First-principles data

r²SCAN+rVV10 predicts that the (101) face of BiPS₄ in Ibca, #73 (BiS₄-terminated, with S beneath) has a surface energy of 0.24 J/m^2.